Calculated properties

Within DFT-HSE06, KCrV2O7 (space group P2/c) is found to have a calculated band gap of 3.10 eV. SrRu₂IrGa₄ (space group R-3m, rhombohedral) was studied in DFT-r2SCAN, where its calculated band gap equals 0.00 eV. Within DFT-HSE06, Ce2CdN2Se2 (space group P42/nmc) is found to have a calculated band gap of 1.91 eV. K₄Ce₃ScS₈ (space group R-3m, rhombohedral) was studied in DFT-HSE06, where its calculated band gap equals 2.70 eV. CsWF₆ (space group C2/c, monoclinic) was studied in DFT-HSE06, where its calculated band gap equals 2.14 eV. BaSn₂S₅ (space group Pccn, orthorhombic) was studied in DFT-HSE06, where its calculated band gap equals 2.50 eV. When BaSn2S5 (orthorhombic) is measured, the band gap is 2.35 eV (single crystal, approximate value). Within DFT-HSE06, ZnIn₂Te₃Se (space group P1, triclinic) is found to have a calculated band gap of 1.65 eV. Within DFT-HSE06, Be₄H₇Cl (space group Pmn2₁, orthorhombic) is found to have a calculated band gap of 7.13 eV.